Q: What does ωB97X-D3(BJ) give for gaseous RuO3(Si(CH3)3(O))Cl (remark: a species has a lower, rearranged form; a ground state's spin is unsure)?
A: The dipole moment is 2.22 D.

Q: What does r2SCAN give for an added Au atom in a-HfSiO4 (mean over the most stable site of each cell) (remark: not checked against measurements; a learned potential made the glass)?
A: The transition level above valence band (+3/+2) is 0.21 eV, the transition level above valence band (+2/+1) is 0.42 eV and the transition level above valence band (+1/-1) is 2.61 eV.

Task: estimate the rev-vdW-DF2 result for the CH2CC adsorbate on the Co/Si-terminated CoSi2(110) facet (remark: this method missed its lab check).
Answer: formation energy (against CH4(g) and H2(g)) 4.10 eV

Task: estimate the r2SCAN result for the O2 interstitial in amorphous InGaZnO4 with a low mass density of 4.75 g cm⁻³ (adjacent to a void, where the 0 charge state is a spin-triplet O2 molecule with one O coordinated to Zn at 2.42 Å and the other to no cation) (remark: a learned potential made the glass; not checked against measurements, and a related check on crystals missed; one site in one model; in a larger cell the conduction band may take its electrons).
Answer: transition level below conduction band (0/-1) 0.22 eV and transition level below conduction band (-1/-2) 0.22 eV

Q: What does RPBE//rev-vdW-DF2 give for Ir(CH2CHCHCH)* → Ir* + CH2CHCHCH* on the Ir(100) surface (remark: this method puts whole depositions too far uphill)?
A: The reaction energy (each species adsorbed separately) is -0.10 eV.

Q: What does HISS give for interstitial H near the interfaces of the Hf0.5Zr0.5O2/SiO2 stack on Si(001) (0.7 Å into amorphous SiO2 from interface 2, the first SiO2/Hf0.5Zr0.5O2 interface, bonded to 1 O at charge +1 and to 1 Si at charge -1) (remark: one site in one model; shallow levels aren't counted; includes a wider rearrangement of the stack; its depth differs with its charge)?
A: The stable charge with the Fermi level at the VBM of Si is 1 e and the stable charge with the Fermi level at the CBM of Si is -1 e.

Q: What does PBEsol on HSE06 geometries give for a magnesium substitutional paired with an oxygen substitutional (MgC–OC) in cubic diamond (carbon) (charge +1, spin 3/2, about Cs symmetry, nucleus: O with 2 C at 1.42 Å and 1 Mg at 1.72 Å, part of the defect, 2.09 Å from the atom with the most spin) (remark: the ground state is unsure)?
A: The isotropic ¹⁷O hyperfine coupling a is -59.4 MHz, the axial ¹⁷O hyperfine coupling b (A∥ = a + 2b) is -5.18 MHz, the quadrupole coupling eQVzz/h of ¹⁷O is -11.8 MHz and the net spin on the atom (in its Voronoi cell) is 0.108 electrons.

Task: estimate the HSE06 on r²SCAN geometries result for AlP (F-43m) with S on 6.25% of the P sites (1.5×10²¹ cm⁻³) (periodic array of neutral dopants, at the undoped r2SCAN lattice, no spin-orbit coupling) (remark: not checked against measurements).
Answer: shift on doping of the lowest level into which the conduction band edge splits -0.261 eV, spectral weight of the lowest level into which the conduction band edge splits 33 %, shift on doping of the second-lowest level into which the conduction band edge splits -0.036 eV and spectral weight of the second-lowest level into which the conduction band edge splits 67 %

Task: estimate the PBEsol + non-self-consistent spin-orbit coupling on rescaled r²SCAN geometries result for a freestanding 0.98 nm (0001) film of Ta2N (tantalum heminitride) (space group No. 164) (6 atomic layers thick, terminated on each side by Ta 1.26 Å above the next N plane before relaxation, current in the [11-20] direction at 300 K) (remark: not checked against measurements).
Answer: ballistic conductance per width 7.92 G₀/nm, ballistic conductance per cross-sectional area 0.629 ×10¹⁵ S/m², ratio to the bulk's ballistic conductance per area 0.961 and ratio to the bulk's conductivity (at the same constant relaxation time) 0.729

Task: estimate the rev-vdW-DF2 result for the band of the symmetric C-H stretch of CH3 bonded to Mo (one mode per cell) at the reacting site after the step O-MoCl4* + AlMe3 → O-MoMeCl3* + AlMe2Cl (earlier: MoCl5 binds at O-H and loses Cl as HCl) on α-cristobalite SiO2(101) surface with 4.9 single silanol groups per nm² (1.6 nm² per periodic cell) (remark: such values missed their lab check in r2SCAN+rVV10; the product may have lower forms).
Answer: harmonic wavenumber 2915 cm-1

Q: What does B2GP-PLYP-D3(BJ)//ωB97X-D3(BJ) give for the gas-phase dissociative electron attachment e⁻ + Hf(OMe)4(thf) → Hf(OMe)4⁻ + THF (thf: tetrahydrofuran) (remark: not checked against measurements)?
A: The thermochemical threshold energy at 0 K is 1.43 eV.

Task: estimate the ωB97M-V/SMD//B3LYP-D4 result for the first intermediate in the aqueous cleavage of the Ga-N bond of Ga(OH)F(H2O)-NHGa(OH)2(H2O) (a cluster model of GaN) by HF2⁻ (3 further explicit waters, etchant at 1 mol/L, a path on which the metal first binds the new group; at this point: with the bond whole and a new group other than water on the metal).
Answer: Ga-N Wiberg bond order (bond to the leaving group) 0.48, intrinsic atomic orbital charge on the central Ga 1.33 e and intrinsic atomic orbital charge on the leaving N -0.95 e